According to HSE06, La migration by the vacancy mechanism in TiO2 (rutile, on Ti's site, paired with a vacancy of Ti, charge -5) (remark: The guest and the vacancy have formal charges of one sign, so they may repel, and be kept together only by the definition; this method missed its lab check) has an energy barrier for migration in three dimensions of 1.98 eV. At the HSE06 on a learned potential's paths level, Ba hopping between interstitial positions in tetragonal barium ditelluride [#140] (ion charge: 2, path: the easiest) shows a diffusion energy barrier of 0.14 eV. According to r2SCAN, the (100) surface plane of β′-TaRu (top layer Ru, then Ta) has an electron work function of 3.95 eV. At the r2SCAN level, the neutral point defect V<sub>La</sub> in orthorhombic La<sub>6</sub>Ni<sub>2</sub>Pd intermetallic [#71] (site 8n at 0.31 0.33 0, La-rich) shows a defect formation energy without geometry optimisation of 2.26 eV and a net moment change of 0.0 μ_B.